Simulation summary

r2SCAN meta-GGA gives a Sn-on-Al substitution in YAlN2 [P-4m2] (1 in 8) a lattice parameter a of 3.434 Å, a c lattice constant of 4.875 Å, a ⟨d⟩ from the doped site to its 4 NNs of 2.177 Å and a ΔV/V (per-atom volumes) of 2.638 %.
r2SCAN meta-GGA predicts that Se substituting for Si in In2Si2O7 [C2/m] (1 in 6) has a lattice parameter a of 6.733 Å, a b-axis length of 8.618 Å, a c lattice constant of 4.729 Å, a ⟨d⟩ from the doped site to its 4 NNs of 1.848 Å and a ΔV/V (per-atom volumes) of 0.799 %.